DFT results

We ran r2SCAN+rVV10 on a single H adatom on Mo(110) and found that its distance to the nearest Mo atom (at the easiest hop's saddle) is 1.89 Å, its height above the clean surface's outermost atom (at the easiest hop's saddle) is 1.37 Å, its Bader charge (at the easiest hop's saddle) is -0.47 e and its magnitude of its Hirshfeld spin moment (at the easiest hop's saddle) is 0.00 μB.
When an individual W adatom on a one-atom-thick Mo overlayer lattice-matched to its W(110) substrate is calculated with r2SCAN+rVV10 (remark: the added element's arrangement is assumed), the distance to the nearest Mo atom (at the easiest hop's saddle) is 2.35 Å, the height above the clean surface's outermost atom (at the easiest hop's saddle) is 1.83 Å, the Bader charge (at the easiest hop's saddle) is -0.19 e and the magnitude of its Hirshfeld spin moment (at the easiest hop's saddle) is 0.00 μB.